Computed values

Crystal  Case  Functional  MBO of the extra C–Si bond between the two reactants  Σq_Hirshfeld (atoms of reactant 1) [e]
reactant complex of the gas-phase reaction Mo(cyclo[CH2CHCHCHCHCHCH])(CO)2 + SiH3OH → MoH(cyclo[CH2CHCHCHCHCHCH])(OSiH3)(CO)2  singlet; second reactant: a molecular model of a lone silanol, in its smallest model; surface modeled: silica  ωB97X-D3(BJ)  0.12  0.21
reactant complex of the gas-phase reaction Ru(tmm)(CO)2 + Si(CH3)(OSiH3)3 → Ru(Si(OSiH3)3)(CH3)(tmm)(CO)2  singlet; second reactant: a molecular model of a methyl; surface modeled: a low-k organosilicate; tmm: trimethylenemethane  ωB97X-D3(BJ)  0.14  0.15